Relaxed structures from a DFT study of P on Se's site in Zn4SeS3 (P-43m)

They can include metastable forms and reference structures, such as a clean host or a free molecule. Learned potentials proposed many of the starting structures, and made any amorphous part.

A periodic cell (PS18Se5Zn24, charge +1), relaxed in r2SCAN:
48
Lattice="-5.4591 -5.4591 5.4591 -5.4591 5.4591 5.4591 -5.4591 0 -10.9182" pbc="T T T"
Zn -6.797 -1.316 -9.514
Zn -6.898 1.372 -6.857
S -8.23 -2.777 -5.509
Se -5.465 -0.017 -5.463
S -8.193 2.715 -5.469
Zn -6.885 -1.424 -4.073
Zn -9.532 1.394 -4.07
Zn -9.477 -4.052 -4.029
S -10.96 -2.785 -2.777
S -8.207 -0.028 -2.75
S -2.72 0.001 -2.715
S -10.925 2.72 -2.735
S -5.469 2.713 -2.736
Zn -12.33 1.377 -1.453
Zn -6.867 -4.064 -1.408
Zn -9.527 -1.424 -1.425
Zn -4.066 -1.409 -1.408
Zn -6.868 1.379 -1.41
Zn -9.536 4.021 -1.389
Zn -14.97 -1.311 -1.325
S -8.212 -2.75 -0.022
Se -10.937 -0.017 -0.026
Se -5.462 -0.002 0.008
S -8.187 2.717 0.002
Zn -9.527 -4.068 1.405
Zn -12.313 -1.437 1.379
Zn -6.889 -1.402 1.379
Zn -9.533 1.384 1.381
Zn -4.058 1.417 1.401
Zn -6.873 4.051 1.409
S -5.494 -2.732 2.706
S -13.671 -0.05 2.703
S -8.198 0.009 2.724
S -2.754 -0.014 2.736
S -10.929 2.718 2.716
S -5.453 2.764 2.762
Zn -9.533 -1.4 4.038
Zn -4.11 -1.407 4.025
Zn -6.8 -4.078 4.122
Zn -6.874 1.416 4.06
S -8.211 -2.733 5.434
Se -5.475 -0.006 5.445
P -5.542 5.386 5.383
Se -10.924 -0.011 5.454
S -8.169 2.761 5.47
Zn -6.888 -1.41 6.813
Zn -9.536 1.413 6.855
S -8.192 -0.018 8.155

A periodic cell (PS18Se5Zn24, charge +1), relaxed in r2SCAN:
48
Lattice="-5.4591 -5.4591 5.4591 -5.4591 5.4591 5.4591 -5.4591 0 -10.9182" pbc="T T T"
Zn -6.892 1.414 -6.864
S -8.219 -2.735 -5.476
Se -5.493 -0.003 -5.465
S -8.22 2.753 -5.475
Zn -9.565 -4.092 -4.116
Zn -6.895 -1.397 -4.055
Zn -9.547 1.424 -4.072
S -10.941 -2.749 -2.754
S -10.956 2.783 -2.779
S -5.493 -2.733 -2.738
S -8.225 0.009 -2.742
S -2.76 -0.009 -2.715
S -5.489 2.729 -2.727
Zn -6.892 -4.051 -1.407
Zn -9.539 -1.404 -1.414
Zn -4.111 -1.405 -1.401
Zn -15.016 -1.293 -1.351
Zn -12.343 1.429 -1.435
Zn -6.89 1.399 -1.39
Zn -9.549 4.066 -1.412
S -8.221 -2.735 0
Se -10.953 0.008 -0.03
Se -5.489 0.001 0.025
S -8.222 2.739 -0.006
Zn -1.447 -1.287 1.336
Zn -9.553 -4.053 1.404
Zn -12.337 -1.404 1.394
Zn -6.9 -1.411 1.417
Zn -9.549 1.397 1.386
Zn -4.1 1.423 1.429
Zn -6.893 4.059 1.401
S -13.683 0 2.707
S -8.214 0.004 2.737
S -2.779 0.008 2.742
S -5.489 -2.764 2.764
S -5.488 2.769 2.757
Zn -6.903 -4.095 4.109
Zn -9.549 -1.394 4.053
Zn -4.098 -1.396 4.069
Zn -6.892 1.423 4.063
S -8.221 -2.735 5.474
Se -10.95 0.002 5.458
Se -5.491 0.011 5.456
S -8.223 2.749 5.464
P -5.478 5.445 5.455
Zn -6.876 -1.4 6.851
Zn -9.542 1.405 6.865
S -8.197 0.004 8.168

A periodic cell (PS18Se5Zn24, charge +2, atomic moments summing to 0.6 μB), relaxed in r2SCAN:
48
Lattice="-5.4591 -5.4591 5.4591 -5.4591 5.4591 5.4591 -5.4591 0 -10.9182" pbc="T T T"
Zn -6.856 -1.411 -9.041
S -8.271 0.015 -8.074
Zn -6.886 1.4 -6.771
Zn -9.586 3.885 -6.77
Zn -9.596 -1.407 -6.724
S -8.214 -2.75 -5.408
Se -10.974 0.036 -5.381
Se -5.473 -0.011 -5.442
S -8.196 2.709 -5.371
Zn -6.822 -1.408 -4.011
Zn -9.49 1.352 -4.006
Zn -9.299 -3.84 -3.739
S -2.74 0.057 -2.918
S -10.979 -2.743 -2.699
S -8.173 -0.036 -2.7
S -5.448 2.722 -2.685
S -13.682 -0.083 -2.569
S -10.878 2.653 -2.607
Zn -4.065 -1.263 -1.576
Zn -6.837 -4.029 -1.36
Zn -9.54 -1.374 -1.38
Zn -6.822 1.348 -1.376
Zn -12.333 1.344 -1.283
Zn -9.497 4.048 -1.304
S -8.186 -2.699 -0.023
Se -5.425 -0.09 -0.002
S -8.157 2.684 0
Se -10.914 -0.028 0.062
Zn -9.565 -3.971 1.332
Zn -4.016 1.332 1.311
Zn -6.835 4.046 1.311
Zn -6.869 -1.428 1.417
Zn -9.483 1.379 1.408
Zn -12.297 -1.422 1.453
S -5.386 2.687 2.572
S -10.872 2.701 2.744
S -13.642 -0.03 2.784
S -8.148 0.013 2.754
S -5.523 -2.759 2.872
Zn -6.7 1.375 3.933
Zn -9.473 -1.409 4.046
Zn -6.99 -4.153 4.111
S -7.6 3.305 5.146
P -6.084 4.812 5.103
Se -10.846 0.031 5.435
S -8.18 -2.736 5.464
Zn -6.909 -1.404 6.881
Zn -9.854 1.057 7.296

A periodic cell (PS18Se5Zn24, charge +3), relaxed in HSE06 with forces of up to 0.11 eV/Å left:
48
Lattice="-5.4591 -5.4591 5.4591 -5.4591 5.4591 5.4591 -5.4591 0 -10.9182" pbc="T T T"
Zn -6.969 1.212 -6.77
Zn -9.652 -1.528 -6.654
S -8.077 -2.745 -5.476
Se -5.382 0.009 -5.473
S -8.185 2.713 -5.454
Se -11.007 -0.039 -5.364
Zn -6.744 -1.382 -4.064
Zn -9.589 1.428 -4.055
Zn -8.99 -3.96 -3.857
S -11.146 -3.334 -3.253
S -8.123 0.055 -2.828
S -10.946 2.878 -2.841
S -13.662 0.029 -2.672
S -2.66 -0.029 -2.738
Zn -12.196 1.462 -1.487
Zn -4.032 -1.39 -1.391
Zn -6.819 1.446 -1.434
Zn -9.513 4.044 -1.423
Zn -9.086 -1.076 -1.133
Se -10.885 0.008 -0.06
S -8.177 2.726 -0.055
S -8.108 -2.796 -0.043
Se -5.482 -0.001 -0.049
Zn -12.234 -1.444 1.319
Zn -6.83 -1.406 1.343
Zn -6.877 4.032 1.333
Zn -9.436 -4.081 1.383
Zn -9.48 1.432 1.366
Zn -1.602 -1.215 1.502
Zn -4.305 1.236 1.628
S -5.364 -2.675 2.628
S -10.867 -2.773 2.651
S -8.111 0.029 2.677
S -10.851 2.724 2.725
S -13.478 -0.106 2.781
S -5.556 2.773 2.809
S -2.977 -0.084 2.974
Zn -6.615 -4.122 3.732
Zn -9.692 -1.18 3.731
Zn -3.85 3.821 3.846
Zn -12.146 1.361 4.083
Zn -6.884 1.394 4.143
Se -10.79 -0.066 5.506
S -8.133 2.813 5.473
S -8.152 -3.133 5.721
P -6.502 -4.48 6.051
Zn -7.011 -1.367 6.845
Zn -9.418 1.442 6.8

A periodic cell (PS18Se5Zn24, charge +2, net moment 1 μB), relaxed in HSE06 with forces of up to 0.11 eV/Å left:
48
Lattice="-5.4591 -5.4591 5.4591 -5.4591 5.4591 5.4591 -5.4591 0 -10.9182" pbc="T T T"
Zn -6.994 1.248 -6.857
S -8.009 -2.669 -5.546
Se -5.399 0.045 -5.519
S -8.163 2.724 -5.464
Se -10.954 -0.034 -5.39
P -11.211 -4.794 -4.743
Zn -8.995 -4.279 -4.345
Zn -6.729 -1.362 -4.075
Zn -9.539 1.408 -4.072
S -11.188 -3.295 -3.242
S -8.111 0.044 -2.806
S -10.878 2.853 -2.841
S -13.621 0.026 -2.705
S -2.728 -0.018 -2.687
Zn -14.752 -1.611 -1.617
Zn -12.173 1.464 -1.51
Zn -6.77 -4.04 -1.42
Zn -4.068 -1.403 -1.365
Zn -6.819 1.443 -1.397
Zn -9.47 4.075 -1.429
Zn -9.095 -1.117 -1.139
Se -10.88 0.005 -0.065
S -8.108 -2.773 0.027
Se -5.517 -0.041 0.01
S -8.17 2.75 -0.016
Zn -9.489 -4.069 1.41
Zn -12.203 -1.452 1.364
Zn -9.478 1.415 1.388
Zn -4.215 1.379 1.44
Zn -6.874 4.096 1.388
Zn -6.831 -1.434 1.491
Zn -1.554 -1.294 1.47
S -10.876 -2.751 2.712
S -13.489 -0.062 2.725
S -8.178 0.012 2.741
S -10.865 2.737 2.715
S -5.491 -2.833 2.831
S -2.964 -0.046 2.808
S -5.532 2.773 2.803
Zn -9.574 -1.34 4.01
Zn -7.036 -3.999 4.097
Zn -6.889 1.381 4.133
Zn -4.157 -1.492 4.157
S -8.386 -2.728 5.468
Se -10.905 0.019 5.483
S -8.181 2.764 5.508
Zn -7.015 -1.407 6.758
Zn -9.526 1.416 6.872

A periodic cell (PS18Se5Zn24, charge +1), relaxed in HSE06:
48
Lattice="-5.4591 -5.4591 5.4591 -5.4591 5.4591 5.4591 -5.4591 0 -10.9182" pbc="T T T"
Zn -6.894 -1.269 -9.45
Zn -6.952 1.255 -6.921
S -8.055 -2.7 -5.521
Se -5.41 0.038 -5.51
S -8.159 2.707 -5.482
Se -10.966 -0.043 -5.393
P -11.221 -4.885 -4.87
Zn -9.072 -4.332 -4.327
Zn -6.749 -1.386 -4.09
Zn -9.548 1.4 -4.08
S -11.209 -3.31 -3.312
S -8.114 0.037 -2.806
S -10.873 2.786 -2.784
S -13.623 0.017 -2.718
S -2.715 0.02 -2.671
Zn -14.778 -1.568 -1.579
Zn -12.212 1.44 -1.485
Zn -6.78 -4.028 -1.415
Zn -4.031 -1.381 -1.351
Zn -6.822 1.448 -1.399
Zn -9.48 4.066 -1.422
Zn -9.125 -1.113 -1.149
S -8.125 -2.756 0.022
Se -10.897 -0.002 -0.039
Se -5.51 -0.013 0.005
S -8.161 2.759 0.001
Zn -9.485 -4.076 1.423
Zn -12.235 -1.464 1.367
Zn -9.486 1.427 1.393
Zn -4.168 1.4 1.432
Zn -6.876 4.119 1.415
Zn -6.827 -1.411 1.478
S -10.883 -2.744 2.709
S -13.488 -0.065 2.747
S -8.18 0.033 2.735
S -10.86 2.755 2.727
S -5.511 -2.796 2.789
S -2.941 -0.061 2.797
S -5.524 2.779 2.804
Zn -9.586 -1.315 4.009
Zn -4.161 -1.489 4.134
Zn -6.886 1.395 4.143
Zn -6.918 -4.033 4.203
S -8.412 -2.699 5.426
Se -10.915 0.042 5.488
S -8.158 2.776 5.527
Zn -7.003 -1.468 6.758
Zn -9.526 1.442 6.88

A periodic cell (PS18Se5Zn24, net moment 1 μB), relaxed in HSE06:
48
Lattice="-5.4591 -5.4591 5.4591 -5.4591 5.4591 5.4591 -5.4591 0 -10.9182" pbc="T T T"
Zn -6.828 -1.255 -9.484
Zn -6.867 1.416 -6.849
S -8.224 -2.789 -5.454
Se -10.909 0.006 -5.46
Se -5.478 -0.01 -5.459
S -8.19 2.761 -5.464
Zn -6.877 -1.425 -4.067
Zn -9.51 1.415 -4.07
Zn -9.503 -4.192 -4.033
S -10.904 -2.774 -2.763
S -13.59 0.027 -2.774
S -2.76 -0.019 -2.767
S -8.186 -0.003 -2.739
S -10.906 2.764 -2.748
Zn -6.829 -4.053 -1.377
Zn -9.515 -1.416 -1.42
Zn -4.058 -1.395 -1.393
Zn -14.941 -1.258 -1.378
Zn -12.293 1.419 -1.416
Zn -6.851 1.389 -1.396
Zn -9.511 4.053 -1.38
S -8.186 -2.728 -0.001
Se -10.903 -0.001 -0.017
Se -5.454 0.003 0.019
S -8.173 2.726 0.007
Zn -9.533 -4.06 1.386
Zn -12.292 -1.406 1.396
Zn -6.854 -1.405 1.414
Zn -9.509 1.392 1.4
Zn -4.069 1.436 1.415
Zn -6.839 4.063 1.403
S -5.466 -2.76 2.743
S -10.907 -2.732 2.737
S -8.174 0.009 2.74
S -10.912 2.73 2.726
S -13.596 -0.032 2.772
S -2.77 0.027 2.771
S -5.435 2.784 2.774
Zn -6.853 -4.172 4.064
Zn -9.497 -1.406 4.065
Zn -4.077 -1.421 4.068
Zn -6.843 1.425 4.069
S -8.169 -2.758 5.447
Se -10.882 0.005 5.468
S -8.132 2.795 5.475
Zn -6.841 -1.419 6.832
Zn -9.486 1.438 6.85
P -10.928 0.002 10.883

A periodic cell (PS18Se5Zn24, charge -1), relaxed in HSE06:
48
Lattice="-5.4591 -5.4591 5.4591 -5.4591 5.4591 5.4591 -5.4591 0 -10.9182" pbc="T T T"
Zn -6.869 1.41 -6.878
S -8.193 -2.728 -5.454
Se -5.455 0.005 -5.472
S -8.191 2.731 -5.473
Zn -9.615 -4.139 -4.154
Zn -6.862 -1.4 -4.075
Zn -9.522 1.419 -4.066
S -10.91 -2.727 -2.735
S -5.459 -2.726 -2.73
S -8.187 0.002 -2.735
S -2.725 0.01 -2.73
S -10.927 2.73 -2.734
Zn -6.865 -4.064 -1.405
Zn -9.529 -1.4 -1.409
Zn -4.037 -1.401 -1.402
Zn -12.333 1.412 -1.411
Zn -6.855 1.401 -1.403
Zn -9.519 4.057 -1.424
S -8.188 -2.722 -0.002
Se -10.926 0.001 0
Se -5.45 0.004 -0.005
S -8.187 2.731 -0.003
Zn -1.309 -1.303 1.306
Zn -9.512 -4.064 1.401
Zn -12.342 -1.4 1.398
Zn -6.845 -1.399 1.405
Zn -9.52 1.401 1.397
Zn -4.044 1.413 1.409
Zn -6.856 4.058 1.419
S -10.916 -2.723 2.725
S -5.465 -2.728 2.729
S -13.651 0.012 2.725
S -8.188 0.002 2.728
S -2.727 -0.005 2.723
S -5.45 2.731 2.731
Zn -4.049 -1.402 4.047
Zn -6.767 -4.142 4.149
Zn -9.512 -1.401 4.071
Zn -6.855 1.418 4.064
P -5.46 -5.455 5.454
S -8.183 -2.729 5.45
Se -10.92 0.005 5.465
Se -5.457 -0.004 5.457
S -8.185 2.732 5.467
Zn -6.868 -1.401 6.867
Zn -9.507 1.41 6.874
S -8.192 -0.006 8.193
Zn -9.609 -1.305 9.609

A periodic cell (PS18Se5Zn24, net moment 1 μB), relaxed in HSE06:
48
Lattice="-5.4591 -5.4591 5.4591 -5.4591 5.4591 5.4591 -5.4591 0 -10.9182" pbc="T T T"
Zn -6.879 1.432 -6.854
Se -5.491 -0.006 -5.478
S -8.202 2.783 -5.473
S -8.211 -2.774 -5.449
Zn -12.294 -1.429 -4.081
Zn -6.881 -1.412 -4.066
Zn -9.518 1.431 -4.083
Zn -9.539 -4.183 -4.047
S -13.59 0.016 -2.777
S -2.765 -0.016 -2.766
S -10.916 2.796 -2.774
S -10.903 -2.754 -2.736
S -8.201 0.011 -2.748
S -5.452 2.724 -2.727
Zn -6.839 -4.061 -1.382
Zn -9.515 -1.4 -1.411
Zn -4.08 -1.394 -1.408
Zn -12.305 1.438 -1.43
Zn -6.859 1.387 -1.402
Zn -9.511 4.065 -1.391
S -8.188 -2.734 0
P -16.348 0.001 -0.019
Se -10.923 0.016 -0.027
Se -5.46 -0.003 0.021
S -8.185 2.721 -0.002
Zn -9.544 -4.063 1.377
Zn -12.302 -1.393 1.395
Zn -6.862 -1.414 1.42
Zn -1.424 -1.262 1.405
Zn -9.515 1.391 1.399
Zn -4.079 1.429 1.414
Zn -6.853 4.064 1.388
S -8.175 0.011 2.745
S -10.926 2.722 2.721
S -5.456 2.773 2.743
S -5.476 -2.781 2.759
S -13.614 -0.013 2.758
S -2.782 0.022 2.771
Zn -6.884 -4.187 4.078
Zn -9.507 -1.403 4.061
Zn -4.08 -1.432 4.081
Zn -6.846 1.428 4.067
S -8.18 -2.758 5.447
Se -10.885 0.009 5.476
Se -5.457 0.005 5.456
S -8.166 2.789 5.459
Zn -9.487 1.43 6.86
Zn -9.518 -1.267 9.509

A periodic cell (PS18Se5Zn24, charge +5), relaxed in HSE06 with forces of up to 0.12 eV/Å left:
48
Lattice="-5.4591 -5.4591 5.4591 -5.4591 5.4591 5.4591 -5.4591 0 -10.9182" pbc="T T T"
P -6.616 1.095 -9.744
Zn -6.855 1.401 -6.553
Zn -9.791 -1.769 -6.542
S -8.076 -2.754 -5.485
Se -5.402 -0.062 -5.467
Se -10.843 0.058 -5.527
S -8.245 2.78 -5.419
Zn -12.276 -1.135 -4.079
Zn -6.744 -1.412 -4.017
Zn -9.491 1.372 -4.026
Zn -9.035 -3.89 -3.81
S -11.083 -2.998 -2.981
S -2.743 -0.083 -2.806
S -8.124 -0.013 -2.797
S -5.434 2.666 -2.803
S -13.639 0.048 -2.7
S -10.853 2.718 -2.726
Zn -4.077 -1.413 -1.445
Zn -12.195 1.354 -1.403
Zn -6.844 1.426 -1.447
Zn -9.465 4.042 -1.397
Zn -9.096 -1.124 -1.098
Se -5.48 -0.028 -0.081
S -8.17 2.691 -0.053
S -8.092 -2.815 0.002
Se -10.884 -0.056 -0.015
Zn -9.499 -4.086 1.34
Zn -6.812 -1.407 1.348
Zn -9.489 1.418 1.34
Zn -6.887 4.025 1.299
Zn -12.266 -1.43 1.378
Zn -4.365 1.4 1.381
S -2.53 0.183 2.521
S -8.114 0.006 2.642
S -5.385 -2.769 2.655
S -10.863 2.675 2.717
S -13.543 -0.078 2.775
S -5.523 2.78 2.753
Zn -7.07 -3.902 3.607
Zn -9.788 -1.107 3.641
Zn -6.885 1.375 4.025
Zn -12.194 1.362 4.082
S -8.192 2.713 5.389
Se -10.846 -0.081 5.465
S -7.916 -2.997 5.645
Zn -9.471 1.346 6.763
Zn -7.026 3.671 7.024
Zn -9.295 -1.62 9.265

A periodic cell (PS18Se5Zn24, charge +4, net moment 1 μB), relaxed in HSE06:
48
Lattice="-5.4591 -5.4591 5.4591 -5.4591 5.4591 5.4591 -5.4591 0 -10.9182" pbc="T T T"
Zn -9.614 -1.518 -6.707
Zn -7.016 1.215 -6.672
S -8.092 -2.738 -5.481
Se -5.403 -0.026 -5.481
S -8.217 2.741 -5.437
Zn -6.744 -1.404 -4.049
Zn -9.555 1.4 -4.046
Zn -8.971 -3.926 -3.831
S -11.107 -3.187 -3.062
S -2.757 -0.096 -2.821
S -8.12 0.027 -2.818
S -10.905 2.807 -2.793
S -13.654 0.041 -2.68
Zn -4.07 -1.426 -1.408
Zn -12.202 1.426 -1.438
Zn -6.833 1.441 -1.447
Zn -9.496 4.039 -1.41
Zn -9.081 -1.088 -1.116
Se -5.472 -0.007 -0.075
S -8.171 2.712 -0.059
S -8.094 -2.795 -0.015
Se -10.882 -0.014 -0.046
Zn -9.497 -4.071 1.331
Zn -12.239 -1.445 1.335
Zn -6.859 4.011 1.306
Zn -6.799 -1.403 1.351
Zn -9.479 1.427 1.352
Zn -1.585 -1.436 1.57
Zn -4.297 1.218 1.564
S -10.87 -2.771 2.666
S -5.395 -2.738 2.687
S -8.096 0.032 2.662
S -10.865 2.69 2.718
S -13.498 -0.107 2.78
S -5.514 2.753 2.762
S -2.895 -0.074 2.877
Zn -7.019 -3.951 3.576
Zn -9.757 -1.095 3.669
Zn -3.845 3.828 3.829
Zn -12.175 1.36 4.088
Zn -6.877 1.402 4.104
Se -10.813 -0.059 5.496
Se -5.486 -0.006 5.488
S -8.146 2.792 5.455
S -7.955 -3.132 5.662
P -6.373 -4.36 6.277
Zn -9.447 1.418 6.799
Zn -6.895 -1.255 6.882

A periodic cell (PS18Se5Zn24, charge +1, net moment 2 μB), relaxed in HSE06 with forces of up to 0.12 eV/Å left:
48
Lattice="-5.4591 -5.4591 5.4591 -5.4591 5.4591 5.4591 -5.4591 0 -10.9182" pbc="T T T"
Zn -6.851 1.387 -6.846
S -8.183 -2.747 -5.501
Se -5.451 -0.009 -5.454
S -8.17 2.738 -5.47
Zn -12.291 -1.394 -4.08
Zn -6.863 -1.395 -4.06
Zn -9.507 1.409 -4.075
Zn -9.411 -4.016 -4.02
S -10.918 -2.779 -2.771
S -10.919 2.793 -2.798
S -8.19 0.002 -2.738
S -2.736 -0.03 -2.714
S -5.455 2.724 -2.724
Zn -6.851 -4.053 -1.402
Zn -9.508 -1.41 -1.417
Zn -4.1 -1.412 -1.393
Zn -14.882 -1.331 -1.4
Zn -12.276 1.416 -1.445
Zn -6.857 1.389 -1.39
Zn -9.521 4.056 -1.396
S -8.194 -2.741 -0.005
Se -10.903 0.003 -0.029
Se -5.471 -0.014 0.029
S -8.187 2.737 -0.004
Zn -9.525 -4.057 1.403
Zn -12.279 -1.409 1.38
Zn -6.872 -1.423 1.416
Zn -1.496 -1.331 1.415
Zn -9.509 1.392 1.39
Zn -4.106 1.422 1.43
Zn -6.851 4.053 1.395
S -13.639 -0.026 2.711
S -8.183 -0.002 2.736
S -10.927 2.723 2.711
S -5.458 -2.784 2.78
S -2.776 0.028 2.759
S -5.447 2.792 2.787
Zn -6.979 -4.02 4.04
Zn -9.523 -1.394 4.052
Zn -4.086 -1.394 4.076
Zn -6.862 1.416 4.06
P -5.454 5.385 5.433
S -8.204 -2.729 5.495
Se -10.922 -0.006 5.453
Se -5.462 0.022 5.453
S -8.191 2.753 5.464
Zn -9.522 1.395 6.844
S -8.146 0.024 8.146

A periodic cell (PS18Se5Zn24, charge +5), relaxed in DD-RSH-CAM with forces of up to 0.11 eV/Å left:
48
Lattice="-5.4591 -5.4591 5.4591 -5.4591 5.4591 5.4591 -5.4591 0 -10.9182" pbc="T T T"
P -6.636 1.132 -9.731
Zn -9.774 -1.746 -6.552
Zn -6.87 1.415 -6.556
S -8.069 -2.752 -5.489
Se -5.415 -0.051 -5.483
S -8.257 2.793 -5.41
Zn -12.279 -1.125 -4.075
Zn -6.737 -1.415 -4.026
Zn -9.493 1.369 -4.027
Zn -9.039 -3.901 -3.821
S -11.08 -2.987 -2.977
S -2.743 -0.085 -2.795
S -8.131 -0.028 -2.803
S -5.428 2.647 -2.8
S -13.641 0.068 -2.698
S -10.851 2.721 -2.731
Zn -6.848 1.411 -1.451
Zn -4.08 -1.422 -1.45
Zn -12.185 1.357 -1.398
Zn -9.468 4.047 -1.398
Zn -9.103 -1.148 -1.108
Se -5.465 -0.03 -0.084
S -8.178 2.685 -0.062
S -8.091 -2.832 0
Se -10.88 -0.073 -0.019
Zn -9.498 -4.104 1.337
Zn -6.803 -1.419 1.338
Zn -9.487 1.403 1.342
Zn -6.898 4.017 1.301
Zn -12.261 -1.439 1.387
Zn -4.371 1.416 1.383
S -2.537 0.197 2.52
S -8.107 -0.016 2.643
S -5.378 -2.761 2.659
S -10.87 2.66 2.714
S -13.537 -0.079 2.776
S -5.524 2.798 2.766
Zn -7.054 -3.91 3.618
Zn -9.771 -1.134 3.655
Zn -6.894 1.382 4.016
Zn -12.183 1.341 4.092
Se -5.396 0.065 5.381
S -8.188 2.723 5.393
Se -10.829 -0.111 5.478
S -7.924 -2.979 5.639
Zn -9.472 1.355 6.761
Zn -7.013 3.695 7.013
Zn -9.315 -1.581 9.288

A periodic cell (PS18Se5Zn24, charge +4, net moment 1 μB), relaxed in DD-RSH-CAM with forces of up to 0.13 eV/Å left:
48
Lattice="-5.4591 -5.4591 5.4591 -5.4591 5.4591 5.4591 -5.4591 0 -10.9182" pbc="T T T"
Zn -9.612 -1.516 -6.707
Zn -7.017 1.226 -6.668
S -8.087 -2.74 -5.487
Se -5.4 -0.024 -5.488
S -8.225 2.751 -5.431
Zn -6.738 -1.406 -4.056
Zn -9.557 1.4 -4.05
Zn -8.971 -3.929 -3.83
S -11.107 -3.176 -3.055
S -2.758 -0.105 -2.817
S -8.125 0.02 -2.832
S -10.901 2.815 -2.802
S -13.661 0.05 -2.669
Zn -6.838 1.437 -1.457
Zn -4.077 -1.43 -1.41
Zn -12.194 1.431 -1.444
Zn -9.495 4.036 -1.409
Zn -9.091 -1.099 -1.127
Se -5.476 -0.003 -0.084
S -8.174 2.703 -0.062
S -8.096 -2.804 -0.019
Se -10.888 -0.021 -0.05
Zn -9.494 -4.082 1.331
Zn -12.233 -1.452 1.339
Zn -6.793 -1.41 1.344
Zn -6.863 4.008 1.302
Zn -9.481 1.419 1.352
Zn -1.575 -1.426 1.558
Zn -4.305 1.227 1.561
S -10.859 -2.78 2.67
S -5.387 -2.738 2.685
S -8.085 0.028 2.657
S -10.873 2.679 2.718
S -13.492 -0.115 2.784
S -5.523 2.765 2.767
S -2.893 -0.065 2.872
Zn -7.017 -3.953 3.579
Zn -9.739 -1.107 3.682
Zn -3.871 3.854 3.853
Zn -12.17 1.345 4.1
Zn -6.876 1.401 4.104
S -8.14 2.8 5.449
Se -10.798 -0.071 5.511
Se -5.49 -0.008 5.489
S -7.962 -3.124 5.66
P -6.384 -4.33 6.291
Zn -9.438 1.423 6.796
Zn -6.903 -1.252 6.89

A periodic cell (PS18Se5Zn24, charge +3), relaxed in DD-RSH-CAM with forces of up to 0.12 eV/Å left:
48
Lattice="-5.4591 -5.4591 5.4591 -5.4591 5.4591 5.4591 -5.4591 0 -10.9182" pbc="T T T"
Zn -6.967 1.234 -6.769
Zn -9.662 -1.532 -6.643
S -8.075 -2.742 -5.477
Se -5.384 0.009 -5.482
S -8.192 2.729 -5.451
Se -11.021 -0.048 -5.353
Zn -6.74 -1.383 -4.068
Zn -9.592 1.429 -4.065
Zn -8.988 -3.968 -3.858
S -11.138 -3.306 -3.239
S -10.947 2.891 -2.857
S -8.139 0.046 -2.839
S -2.656 -0.02 -2.737
S -13.668 0.041 -2.65
Zn -12.189 1.473 -1.49
Zn -4.032 -1.385 -1.395
Zn -6.826 1.439 -1.45
Zn -9.514 4.042 -1.427
Zn -9.102 -1.108 -1.157
Se -10.881 -0.003 -0.08
Se -5.482 0.006 -0.058
S -8.181 2.715 -0.06
S -8.106 -2.817 -0.05
Zn -12.221 -1.449 1.322
Zn -6.835 -1.408 1.327
Zn -6.885 4.028 1.331
Zn -9.436 -4.089 1.384
Zn -9.484 1.417 1.365
Zn -1.613 -1.203 1.506
Zn -4.309 1.241 1.623
S -5.356 -2.663 2.612
S -10.855 -2.775 2.66
S -8.107 0.019 2.675
S -10.849 2.721 2.726
S -13.468 -0.117 2.785
S -5.564 2.775 2.814
S -2.988 -0.074 2.989
Zn -6.594 -4.12 3.722
Zn -9.647 -1.223 3.77
Zn -3.886 3.85 3.877
Zn -12.13 1.341 4.089
Zn -6.888 1.388 4.142
Se -10.775 -0.086 5.516
S -8.13 2.822 5.473
S -8.155 -3.125 5.694
P -6.497 -4.434 6.068
Zn -9.409 1.442 6.799
Zn -7.028 -1.365 6.861

A periodic cell (PS18Se5Zn24, charge +2, net moment 1 μB), relaxed in DD-RSH-CAM:
48
Lattice="-5.4591 -5.4591 5.4591 -5.4591 5.4591 5.4591 -5.4591 0 -10.9182" pbc="T T T"
Zn -6.994 1.258 -6.858
Zn -9.625 -1.487 -6.749
S -7.992 -2.652 -5.558
Se -5.394 0.057 -5.529
S -8.162 2.737 -5.468
Se -10.969 -0.039 -5.379
P -11.176 -4.782 -4.731
Zn -8.945 -4.269 -4.343
Zn -6.722 -1.347 -4.08
Zn -9.538 1.413 -4.089
S -11.143 -3.293 -3.235
S -10.875 2.864 -2.858
S -8.125 0.043 -2.815
S -13.624 0.032 -2.692
S -2.732 -0.032 -2.681
Zn -14.79 -1.571 -1.58
Zn -12.163 1.472 -1.523
Zn -4.081 -1.412 -1.364
Zn -6.824 1.433 -1.405
Zn -9.472 4.081 -1.434
Zn -9.123 -1.155 -1.175
Se -10.881 -0.009 -0.087
S -8.117 -2.782 0.024
Se -5.517 -0.04 0.015
S -8.18 2.74 -0.026
Zn -9.484 -4.081 1.412
Zn -12.194 -1.454 1.362
Zn -9.482 1.396 1.378
Zn -4.223 1.391 1.442
Zn -6.881 4.085 1.383
Zn -6.826 -1.447 1.486
Zn -1.571 -1.294 1.477
S -10.868 -2.757 2.712
S -13.471 -0.064 2.736
S -8.169 0.005 2.736
S -10.869 2.73 2.7
S -5.492 -2.835 2.84
S -2.974 -0.037 2.809
S -5.542 2.781 2.815
Zn -9.573 -1.336 4.013
Zn -12.223 1.417 4.05
Zn -7.053 -3.997 4.087
Zn -6.895 1.38 4.137
S -8.383 -2.726 5.474
Se -10.902 0.011 5.493
S -8.188 2.769 5.513
Zn -7.014 -1.415 6.783
Zn -9.527 1.413 6.879
